DD-RSH-CAM run on ScAl2N3 (I-4m2), +2% uniaxial strain along [001] finished: calculated minimum direct energy gap = 4.259 eV
DFT (PBEsol) run on Ba2AuIn3 (Cm, No. 8), (001) in-plane biaxial strain of +3% finished: lowest optical phonon frequency at Γ (imaginary shown as negative) = 43.14 cm-1